Calculated properties

methylated a-SiO2 (SiOCH model) with 2.8 Si-CH3 and 1.4 OH per nm², reaction Ru(tmm)(CO)3 → Ru(tmm)(CO)2* + CO (Ru(tmm)(CO)3 = tricarbonyl(trimethylenemethane)ruthenium) at a full inhibitor layer of HCOOH (bound by HCOOH + OH* → CHO2* + H2O; 1.4 per nm²), less one molecule per cell,, 1.45 nm² supercell
functional: HSE06-D3(BJ)//r2SCAN+rVV10
remark: not checked against measurements; an unconfirmed saddle; one patch of a glass that a learned potential made; the slab may have a lower form
energy of the transition state with respect to the separated reactants: 1.22 eV
barrier height measured from the adsorbed state: 1.81 eV
ΔETS, inhibited minus uninhibited surface, each at its best site: 0.07 eV